Simulation summary

Q: What does MACE-MPA-0 (machine-learned potential) give for Hf$_3$In$_3$Sc$_2$ (Immm, #71)?
A: The ΔH$_f$ is -0.17 eV atom⁻¹.